Calculations on monoclinic ScPd₄Ga (space group #12) with r2SCAN meta-GGA yield a states at the Fermi level of 0.34 per eV per atom.
With r²SCAN+rVV10, we obtain for orthorhombic Y₄AsTe₃ (space group #65) an absorption of a small sphere in water (400 to 700 nm) of 16 μm²/μm³ and an absorption of a small sphere in water (700 to 1350 nm) of 17 μm²/μm³.
With r2SCAN meta-GGA, we obtain for orthorhombic Y₅FeAg₂ (space group #55) a mean Bader charge (Y) of 1.30 e, a mean Bader charge (Fe) of -2.48 e and a mean Bader charge (Ag) of -2.01 e.
With r²SCAN+U, we obtain for tetragonal Li₆FeO₄ (space group #137) a formation energy of -1.92 eV per atom.
With r2SCAN meta-GGA, we obtain for tetragonal TiNbCu₂Si₄ (space group #99) a volume of 13.8 Å³ per atom.
Calculations on Ba3SrSb2O9 (space group P-3m1) with HSE06 hybrid DFT yield a calculated least direct gap of 2.89 eV, a calculated band gap with spin-orbit coupling of 2.73 eV and a calculated least direct gap with spin-orbit coupling of 2.86 eV.
Calculations on monoclinic La₂ScRhO₆ (space group #14) with r2SCAN meta-GGA yield a volume of 12.8 Å³ per atom.
Calculations on monoclinic Li₅TaO₅ (space group #12) with r2SCAN meta-GGA yield a shear modulus of 75.2 GPa, a Young's modulus of 184 GPa, a Poisson ratio of 0.22, a density of 4.61 g/cm³, a hydrostatic bulk modulus of 107 GPa and a universal anisotropy index of 0.55.